Computed values

AlCaF₇Mn (space group P2/m)
functional: PBEsol
volume per atom: 14.2 Å³ per atom

Pd4Pt16As5Se11 (space group P1)
functional: r2SCAN
volume per atom: 18.6 Å³ per atom